α-cristobalite SiO2(101) with 4.9 single silanols per nm², N atom (in a molecule with no bond to the surface; bonded to 2 C and Si; accepting an H bond from O; one of 2 alike) of intact adsorbed SiH2(NEt2)2, coverage 0.61 per nm² | PBEsol ΔSCF on r2SCAN+rVV10 geometries (remark: its lab check passed, but had no case like this) | N 1s XPS peak position on a binding-energy scale zeroed at the adsorbate-free surface's vacuum level and calibrated with one measured line: 404.35 eV
(0001) surface of β-Si<sub>3</sub>N<sub>4</sub> with NH<sub>2</sub> and NH coverages of 6.0 and 6.0 nm⁻², surface N atom (bonded to 2 H, and to C of the adsorbate; accepting an H bond from N; 0.7 Å above the adsorbate-free surface's top heavy atom) beside reacted W(CO)6 (turned into C6H2NO6W (with NH2 from the slab, on Si)), surface coverage 0.67 nm⁻² | HSE06 ΔSCF on r2SCAN+rVV10 geometries (remark: its lab check passed, but had no case like this; other products may be lower) | N 1s XPS peak position on a binding-energy scale zeroed at the adsorbate-free surface's vacuum level and calibrated with one measured line: 403.73 eV | binding energy offset of the nitrogen 1s photoemission peak from the substrate's own peak: 3.30 eV
HfO<sub>2</sub> (amorphous, 6.7 surface OH per nm²), N atom (bonded to 2 C and Si, and to Hf of the surface) of intact adsorbed trimethyl(pyrrolidino)silane, surface coverage 0.84 nm⁻² | HSE06 ΔSCF on r2SCAN+rVV10 geometries (remark: its lab check passed, but had no case like this; one small patch, and a learned potential made the glass) | N 1s XPS peak position on a binding-energy scale zeroed at the adsorbate-free surface's vacuum level and calibrated with one measured line: 403.30 eV
bare Ru(0001), N atom (bonded to 2 C and Ta, and to Ru of the surface; one of 3 alike) of intact adsorbed Ta(NMe2)5, coverage 0.99 per nm² | RPBE ΔSCF on r2SCAN+rVV10 geometries (remark: its lab check passed, but had no case like this; at best metastable, as a reacted form is lower) | N 1s core-level binding energy (CLBE, Fermi-level reference, aligned to one measured peak): 398.37 eV